| formula | symmetry | case | functional | theoretical VBM–CBM gap [eV] |
|---|---|---|---|---|
| SrMg4O5 | C2/m | - | DFT-HSE06 | 5.0 |
| CsKH2I4 | I422 | - | WC | 3.7 |
| Ba8Sn3GeP8 | P1 | - | HSEsol | 0.8 |
| CoSeS | Pmn21 | spins alternating (110) planes | optPBE-vdW | 0.0 |
| scheelite-type barium tungstate | - | -3.6% uniaxial strain along [001] | DFT-HSE06 | 6.3 |
| Fr3RbCu4 | Pmmm | +0.5% biaxial strain in the (001) plane | DFT-HSE06 | 0.0 |
| GdPd2Al3 | P6/mmm | - | mBEEF | 0.0 |
| PbCa2NP | P4/mmm | - | DFT-PBEsol | 0.0 |